Calculated properties

## V₃CrMn (C2/c), cadmium at the manganese position (Cd_Mn), on 1 of 6 sublattice sites
WC results
density of electronic states g(E) within roughly 0.4 eV on either side of the Fermi level: 0.774 states/eV per atom